* cubic Na3As (Fm-3m): r2SCAN+rVV10 magnetic moment 0.00 Bohr magnetons per atom
* rhombohedral Na2Pb2O3 (R3c): r2SCAN magnetic moment 0.00 Bohr magnetons per atom
* tetragonal Fe7SnN2 (I-42m): r2SCAN (remark: the magnetic order is undecided) magnetic moment 0.00 Bohr magnetons per atom
* trigonal AgReO4 (P3121): r2SCAN magnetic moment 0.00 Bohr magnetons per atom
* orthorhombic Na7CdPb (F222): r2SCAN magnetic moment 0.00 Bohr magnetons per atom
* CaIr2Ge2 (I4/mmm): r2SCAN+rVV10 magnetic moment 0.00 Bohr magnetons per atom
* Li5BiO5 (C2/m): HSE06 magnetic moment 0.00 Bohr magnetons per atom
* Ni3In2S2 (R-3m): r2SCAN+rVV10 magnetic moment 0.00 Bohr magnetons per atom